DFT (r2SCAN) predicts that ZrNiAg (P4/nmm) has a reflectivity at 450 nm of 53 %, a reflectivity at 550 nm of 52 %, a reflectivity at 633 nm of 50 % and a reflectivity at 650 nm of 50 %.

DFT (r2SCAN) predicts that V6CoAu (Pm-3) has a reflectivity at 450 nm of 60 %, a reflectivity at 550 nm of 67 %, a reflectivity at 633 nm of 69 % and a reflectivity at 650 nm of 69 %.

DFT (r2SCAN) gives SrCa3Pt8 (R3m) a reflectivity at 450 nm of 51 %, a reflectivity at 550 nm of 60 %, a reflectivity at 633 nm of 60 % and a reflectivity at 650 nm of 61 %.

DFT (r2SCAN) predicts that MgPdAgGe (F-43m) has a reflectivity at 450 nm of 54 %, a reflectivity at 550 nm of 50 %, a reflectivity at 633 nm of 44 % and a reflectivity at 650 nm of 42 %.

DFT (r2SCAN) gives La2Ni3CuAs4 (P-4m2) a reflectivity at 450 nm of 45 %, a reflectivity at 550 nm of 47 %, a reflectivity at 633 nm of 44 % and a reflectivity at 650 nm of 44 %.

DFT (r2SCAN) predicts that PdPtB (Pmn21) has a reflectivity at 450 nm of 44 %, a reflectivity at 550 nm of 48 %, a reflectivity at 633 nm of 47 % and a reflectivity at 650 nm of 47 %.

DFT (r2SCAN) gives MnCoRuSn (F-43m) a reflectivity at 450 nm of 52 %, a reflectivity at 550 nm of 49 %, a reflectivity at 633 nm of 51 % and a reflectivity at 650 nm of 51 %.

DFT (r2SCAN) gives Sc3Pd (Pnma) a reflectivity at 450 nm of 46 %, a reflectivity at 550 nm of 54 %, a reflectivity at 633 nm of 56 % and a reflectivity at 650 nm of 57 %.

DFT (r2SCAN) gives Ca3Si5 (Fdd2) a reflectivity at 450 nm of 42 %, a reflectivity at 550 nm of 43 %, a reflectivity at 633 nm of 44 % and a reflectivity at 650 nm of 44 %.

DFT (r2SCAN) predicts that Ta8NbMo2 (C2/m) has a reflectivity at 450 nm of 49 %, a reflectivity at 550 nm of 50 %, a reflectivity at 633 nm of 52 % and a reflectivity at 650 nm of 52 %.

DFT (r2SCAN) predicts that LaRuAl4 (Pmma) has a reflectivity at 450 nm of 51 %, a reflectivity at 550 nm of 52 %, a reflectivity at 633 nm of 53 % and a reflectivity at 650 nm of 53 %.

DFT (r2SCAN) gives Sc4Rh2Pd3 (P-3m1) a reflectivity at 450 nm of 37 %, a reflectivity at 550 nm of 47 %, a reflectivity at 633 nm of 52 % and a reflectivity at 650 nm of 54 %.

DFT (r2SCAN) predicts that SrPd3Sn (Imma) has a reflectivity at 450 nm of 54 %, a reflectivity at 550 nm of 52 %, a reflectivity at 633 nm of 48 % and a reflectivity at 650 nm of 49 %.

DFT (r2SCAN) predicts that CaPdPtIn5 (Imm2) has a reflectivity at 450 nm of 60 %, a reflectivity at 550 nm of 65 %, a reflectivity at 633 nm of 68 % and a reflectivity at 650 nm of 68 %.

r2SCAN+rVV10 predicts that LaSnSe (P4/nmm) has a reflectivity at 450 nm of 35 %, a reflectivity at 550 nm of 32 %, a reflectivity at 633 nm of 40 % and a reflectivity at 650 nm of 45 %.

DFT (r2SCAN) gives TaCoRh2 (P4/mmm) a reflectivity at 450 nm of 62 %, a reflectivity at 550 nm of 61 %, a reflectivity at 633 nm of 60 % and a reflectivity at 650 nm of 60 %.

DFT (r2SCAN) gives Hf3InP (Cmcm) a reflectivity at 450 nm of 45 %, a reflectivity at 550 nm of 47 %, a reflectivity at 633 nm of 49 % and a reflectivity at 650 nm of 49 %.

r2SCAN+rVV10 gives Y8PdGe3Te4 (R-3m) a reflectivity at 450 nm of 35 %, a reflectivity at 550 nm of 36 %, a reflectivity at 633 nm of 39 % and a reflectivity at 650 nm of 39 %.

DFT (r2SCAN) predicts that Ta2Nb5W5 (C2/m) has a reflectivity at 450 nm of 54 %, a reflectivity at 550 nm of 55 %, a reflectivity at 633 nm of 57 % and a reflectivity at 650 nm of 58 %.

DFT (r2SCAN) predicts that CaLaMg (I4mm) has a reflectivity at 450 nm of 54 %, a reflectivity at 550 nm of 61 %, a reflectivity at 633 nm of 67 % and a reflectivity at 650 nm of 67 %.

DFT (r2SCAN) predicts that NiPdZn2 (P4/mmm) has a reflectivity at 450 nm of 53 %, a reflectivity at 550 nm of 58 %, a reflectivity at 633 nm of 61 % and a reflectivity at 650 nm of 61 %.

r2SCAN+rVV10 predicts that SnTa3Te6 (P63/mcm) has a reflectivity at 450 nm of 39 %, a reflectivity at 550 nm of 39 %, a reflectivity at 633 nm of 39 % and a reflectivity at 650 nm of 39 %.

DFT (r2SCAN) predicts that Rh4IrZn (Pmmm) has a reflectivity at 450 nm of 73 %, a reflectivity at 550 nm of 78 %, a reflectivity at 633 nm of 80 % and a reflectivity at 650 nm of 80 %.

DFT (r2SCAN) gives Nb2AlB6 (P6/mmm) a reflectivity at 450 nm of 51 %, a reflectivity at 550 nm of 55 %, a reflectivity at 633 nm of 59 % and a reflectivity at 650 nm of 59 %.

DFT (r2SCAN) gives metallic rhodium (Cmcm) a reflectivity at 450 nm of 76 %, a reflectivity at 550 nm of 77 %, a reflectivity at 633 nm of 78 % and a reflectivity at 650 nm of 79 %.

DFT (r2SCAN) gives HfRhGa2 (Cmcm) a reflectivity at 450 nm of 48 %, a reflectivity at 550 nm of 47 %, a reflectivity at 633 nm of 53 % and a reflectivity at 650 nm of 54 %.

DFT (r2SCAN) gives Sr2NiIr3Sb4 (P-4m2) a reflectivity at 450 nm of 40 %, a reflectivity at 550 nm of 44 %, a reflectivity at 633 nm of 49 % and a reflectivity at 650 nm of 52 %.

DFT (r2SCAN) gives BaAu10Sn (Pmmm) a reflectivity at 450 nm of 50 %, a reflectivity at 550 nm of 56 %, a reflectivity at 633 nm of 63 % and a reflectivity at 650 nm of 64 %.

DFT (r2SCAN) predicts that Ca3Pd2P3 (Cmcm) has a reflectivity at 450 nm of 36 %, a reflectivity at 550 nm of 34 %, a reflectivity at 633 nm of 34 % and a reflectivity at 650 nm of 34 %.

DFT (r2SCAN) predicts that Pt5Be4Zn (P4/mmm) has a reflectivity at 450 nm of 50 %, a reflectivity at 550 nm of 58 %, a reflectivity at 633 nm of 61 % and a reflectivity at 650 nm of 61 %.

DFT (r2SCAN) gives Nb4Au (Fmmm) a reflectivity at 450 nm of 56 %, a reflectivity at 550 nm of 58 %, a reflectivity at 633 nm of 64 % and a reflectivity at 650 nm of 65 %.

DFT (r2SCAN) predicts that VCr2Mn (I4/mmm) has a reflectivity at 450 nm of 52 %, a reflectivity at 550 nm of 58 %, a reflectivity at 633 nm of 55 % and a reflectivity at 650 nm of 54 %.